Formula	Case	Functional	Remark	Intensity-weighted centroid of the harmonic frequencies [cm-1]
amorphous SiO2 surface carrying 4.1 × 10¹⁴ OH/cm²	band of the O-C stretch of CH3 bonded to O (3 modes per cell) at the reacting site after the step O-H* + Si(nPr)(OMe)3 → O-Si(nPr)(OMe)2* + MeOH, 1.5 nm² cell	rev-vdW-DF2	such values missed their lab check in r2SCAN+rVV10; one small patch, and a learned potential made the glass; the product may have lower forms	1062